Calculated properties

Within r²SCAN, LaRh₂Ge₂ (I4/mmm) is found to have an incompressibility of 125 GPa.
Within HSE06, Li₂SiH₆ (P-31m) is found to have a calculated minimum direct band gap of 4.29 eV and a mass density of 1.15 g cm⁻³.
CsNi₂PdS₄ (Cmmm) was studied in PBE, where its formation energy equals -0.59 eV atom⁻¹.
Ruddlesden-Popper Sr₂SnO₄ (I4/mmm) was studied in r²SCANh, where its formation energy equals -2.63 eV atom⁻¹.
GeSiH₆Br₂ (Pmc2₁) was studied in r²SCAN+D4, where its formation energy equals -0.18 eV atom⁻¹.
Within r²SCAN+U, NaAgFeF₆ (C2) is found to have a formation energy of -2.26 eV atom⁻¹.
layered double perovskite Cs₄Bi₂MnCl₁₂ was studied in r²SCAN+U+rVV10, where its V/N equals 31.1 A^3/atom.
V₂Te₂I (P3m1) was studied in r²SCAN+rVV10, where its mass density equals 5.80 g cm⁻³, its E_coh equals 3.80 eV atom⁻¹ and its DOS at E_F equals 0.472 per eV per atom.